{"compound": "C7H7N5O2S", "space_group": "P-1", "method": "HSE06", "calculated least direct gap [eV]": 4.85, "calculated band gap with spin-orbit coupling [eV]": 4.78}